| compound | space group | theory | result |
|---|---|---|---|
| Rb₄PuF₁₀ | No. 83 | r²SCAN | nearest-neighbour spacing d(F–F) 1.99 Å; shortest Pu–F distance 2.18 Å; shortest Rb–F distance 2.76 Å |
| Li₂MnPoO₆ | No. 34 | r²SCAN | shortest Mn–O distance 1.87 Å; shortest Li–O distance 1.94 Å; shortest Po–O distance 2.04 Å |
| CsFe2GeI8 | P1 | r2SCAN+U+rVV10 | shortest Fe–I distance 2.54 Å; shortest Ge–I distance 2.84 Å; shortest Cs–I distance 3.79 Å |
| C6H12O6 | P21 | r2SCAN+rVV10 | shortest H–O distance 0.98 Å; shortest C–H distance 1.09 Å |
| Rb₂AgCrSe₄ | No. 70 | r2SCAN+rVV10 | shortest Cr–Se distance 2.29 Å; shortest Ag–Se distance 2.60 Å; shortest Rb–Se distance 3.43 Å |
| Sr2Cu4Ge3Sb | P-4m2 | r²SCAN | shortest Cu–Ge distance 2.45 Å; shortest Cu–Sb distance 2.61 Å; shortest Sr–Cu distance 3.26 Å |
| Cr(C₃H₆O)₂(SCN)₂ | No. 2 | r2SCAN+rVV10 | shortest H–C distance 1.09 Å; shortest N–C distance 1.18 Å; shortest C–O distance 1.24 Å; shortest C–S distance 1.62 Å; shortest N–Cr distance 1.99 Å |
| ThTa₄O₁₂ | No. 139 | r²SCAN | shortest Ta–O distance 1.95 Å; shortest Th–O distance 2.48 Å |
| Ba4CaMo3O12 | Immm | r2SCAN+U | shortest Mo–O distance 1.87 Å; shortest Ca–O distance 2.20 Å; shortest Ba–O distance 2.92 Å |
| Sc₅GaSb₂ | No. 140 | r²SCAN | nearest-neighbour spacing d(Ga–Ga) 2.84 Å; nearest-neighbour spacing d(Sc–Sc) 2.84 Å; shortest Sc–Ga distance 2.88 Å; shortest Sc–Sb distance 2.91 Å |
| Ba₄ErRu₃O₁₂ | No. 8 | r²SCAN | shortest Ru–O distance 1.92 Å; shortest Er–O distance 2.18 Å; shortest Ba–O distance 2.76 Å |
| CsCuAl₂Br₈ | No. 147 | r2SCAN+rVV10 | shortest Al–Br distance 2.31 Å; shortest Cu–Br distance 2.67 Å; shortest Cs–Br distance 3.82 Å |
| Ba₂AuSi₃ | No. 70 | r²SCAN | nearest-neighbour spacing d(Si–Si) 2.39 Å; shortest Au–Si distance 2.51 Å; shortest Ba–Si distance 3.42 Å |
| neptunium tetrafluoride | No. 15 | r²SCAN | shortest Np–F distance 2.21 Å |
| AmBrCl₂ | No. 6 | r2SCAN+rVV10 | shortest Am–Cl distance 2.84 Å; shortest Am–Br distance 2.99 Å |
| AmTiSbO₆ | No. 149 | r²SCAN | shortest Ti–O distance 1.97 Å; shortest Sb–O distance 1.98 Å; shortest Am–O distance 2.40 Å |
| Li2BaSiSe4 | I-42m | r2SCAN+rVV10 | shortest Si–Se distance 2.28 Å; shortest Li–Se distance 2.63 Å; shortest Ba–Se distance 3.30 Å |
| C₂₂H₂₄N₄NiO₈ | No. 2 | r2SCAN+rVV10 | shortest H–O distance 0.97 Å; shortest H–C distance 1.08 Å; shortest C–O distance 1.25 Å; shortest N–C distance 1.31 Å; shortest N–Ni distance 2.06 Å |
| YAu₂Al₄ | No. 62 | r²SCAN | shortest Au–Al distance 2.58 Å; shortest Y–Al distance 3.01 Å |
| Li₅IrO₄ | No. 12 | r²SCAN | shortest Li–O distance 1.94 Å; shortest Ir–O distance 1.97 Å |
| InSnF₃ | No. 11 | r2SCAN+rVV10 | shortest Sn–F distance 2.06 Å; shortest In–F distance 2.43 Å |
| SbXeF7 | P21/c | r2SCAN+rVV10 | shortest Sb–F distance 1.87 Å; shortest Xe–F distance 1.91 Å |
| Hf₂TiRu₃ | No. 123 | r²SCAN | shortest Ti–Ru distance 2.70 Å; shortest Hf–Ru distance 2.78 Å |
| AgSO3 | P21/c | r²SCAN | shortest S–O distance 1.46 Å; shortest Ag–O distance 2.40 Å |